Simulation summary

Within r²SCAN + T-matrix and Boltzmann transport, Co on Zn's site in wurtzite ZnO in P63mc (charge +1, 4 unpaired electrons, no free-carrier scattering, 1e20 defects/cm³) (remark: this method missed its lab check on dopants that give free carriers; the defect's scattering is probably a little low; leaves out scattering by the defect's spin or reorientation; the change in the bonds probably reaches beyond the atoms calculated) is found to have a lattice thermal conductivity perpendicular to the c axis at 300 K of 42.4 W/(m·K) and a κ$_{ph}$(300 K) along c of 46.4 W/(m·K).

Within HSE06 on r²SCAN geometries, a Zn atom (bonded to 5 O; 2.73 Å from the defect) at interstitial H (charge +1; as a hydroxyl; nearest metals In at 2.5 Å, In at 2.6 Å, Zn at 2.7 Å, In at 2.8 Å and Zn at 2.9 Å) in amorphous In-Zn mixed oxide with a molar In-to-Zn ratio of 2:1 (remark: such values missed their lab check; a learned potential made the glass) is found to have a nuclear quadrupole coupling constant C_Q of ⁶⁷Zn of -18.5 MHz.

the aqueous species Ta(C$_2$H$_2$O$_3$)(OH)$_4$⁻ (distorted octahedral, singlet, ligand bound by 1 alcohol O and 1 carboxyl O; ligand, in any protonation state: glycolate) was studied in B3LYP-D4/C-PCM with no outer waters, where its highest normal-mode frequency (harmonic) equals 3834 cm^-1.

Within HSE06 on r²SCAN+rVV10 geometries, Pca2₁ ZrO$_2$ with 6.25% Lu on cation sites, compensated by vacancies on 1.56% of O sites (in-plane cell vectors of the polar phase's (001) plane scaled by +2% biaxial strain, own orientation of lowest energy, one special quasi-random Zr$_{30}$Lu$_2$O$_{63}$ cell) (remark: not checked against measurements) is found to have a total energy relative to the ferroelectric orthorhombic (Pca2_1) film of -14.6 meV per formula unit.

Within DFT-r2SCAN, wurtzite-phase Zn$_{0.67}$Mg$_{0.33}$O in which sulfur occupies 8.33% of the anion positions (cell and ions relaxed to zero stress, single Zn$_{32}$Mg$_{16}$O$_{44}$S$_4$ SQS cell) (remark: not checked against measurements) is found to have a lattice parameter a of 3.291 Å and a lattice constant c of 5.260 Å.

In on a lattice site adjacent to Se on a lattice site in Si (charge 0, spin 1/2, about C3v symmetry, nucleus: Se with 3 Si at 2.48 Å and 1 In at 2.74 Å, part of the defect, 2.48 Å from the atom with the most spin) was studied in PBEsol on HSE06 geometries (remark: probably depends on the cell's size), where its Voronoi atomic spin population ρ equals 0.038 electrons.

cluster of 6 Nb atoms on Pt(111) (unreacted on the surface) was studied in r²SCAN+rVV10 (remark: this method missed its lab check; the program warned about an electronic state), where its relative energy of the upright or heaped isomer with respect to the flat-lying isomer equals 0.62 eV.

Within r²SCAN+rVV10, O-deficient orthorhombic Pca2_1 HfO$_2$ with uncompensated vacancies on 1.56% of the O sites ((001) film, 0% biaxial, Hf$_{32}$O$_{63}$ cell, coherent reversal (tetragonal pathway)) is found to have an average anion displacement relative to the cations of 0.588 Å and an average dynamical charge per anion along the switching path of -1.95 e.

Within DFT-r2SCAN, a Zn atom (neighbours O at 2.02, 2.04, 2.10, 2.11 and 2.13 Å; nearest metal Zn at 2.82 Å) in amorphous In-Zn mixed oxide with a molar In-to-Zn ratio of 1:3 (pristine, quenched model 5) (remark: not checked against measurements; a learned potential made the glass) is found to have an initial-state Zn 1s core-level binding energy shift relative to the Zn average in the defect-free film of -0.04 eV.

Sn on La's site in hexagonal La2O3 in P-3m1 (net spin 0 μB at charge -1 and 1 μB at charge -2, in a metastable form at charge -1) was studied in DFT-HSE06 (remark: one charge is never the lowest (negative U); such energies were too low in their lab check), where its vertical defect-to-conduction-band transition energy, initial charge -2 equals 2.17 eV.

Mo substituting for Ti in tetragonal SrTiO$_3$ in I4/mcm, no. 140 (net magnetization 0 μB (q = +2), 1 μB (q = +1)) was studied in DFT-HSE06 (remark: depends on the cell's size; may include a distortion of the host itself), where its (+2/+1) CTL above the VBM equals 2.53 eV and its (+2/+1) CTL below the CBM equals 0.83 eV.

A Si dangling bond (backed by three N) with P in place of the Si (charge 0; 2.1 Å into the amorphous Si3N4 from the interface; nearest its centre are P at 0.0 Å, N at 1.7 Å and N at 1.7 Å) in a stack of layer of SiO$_2$ on top of Si$_3$N$_4$ was studied in PBEsol on HSE06 geometries (remark: atoms' shifts narrowly missed their lab check; one small model of the interface), where its defect-induced initial-state Si 2p binding-energy shift for one atom 3.1 Å from the defect center (higher-valued of 2 site types at that distance) equals 0.07 eV, its initial-state shift in the 1s binding energy of one oxygen atom caused by the defect centered 3.1 Å away equals -0.03 eV, its initial-state shift in the 2p binding energy of one silicon atom caused by the defect centered 3.2 Å away equals 0.14 eV, its initial-state shift in the 1s binding energy of one oxygen atom caused by the defect centered 3.3 Å away equals 0.01 eV, its defect-induced initial-state N 1s binding-energy shift averaged over 2 atoms 3.4 Å from the defect center equals -0.01 eV and its initial-state shift in the 1s binding energy of one nitrogen atom caused by the defect centered 3.5 Å away equals -0.03 eV.